Calculated properties

monoclinic Y₆Te₃Se₂S [C2/m, monoclinic]; r2SCAN+rVV10; E_f -1.86 eV per atom
monoclinic Ca₃Mn₅Cl₁₆ [Cm, monoclinic]; r2SCAN+U+rVV10; E_f -2.02 eV per atom
tetragonal Ca₇Co₄Sn₁₃ [P4/m, tetragonal]; r²SCAN; E_f -0.41 eV per atom
tetragonal NiInAtO₆ [P4₂nm, tetragonal]; r2SCAN+U; E_f -0.92 eV per atom